Calculated properties

MgCdZn3S5 in R3m, +1% uniaxial strain along [1-100] by r2SCANh => calculated band gap 2.88 eV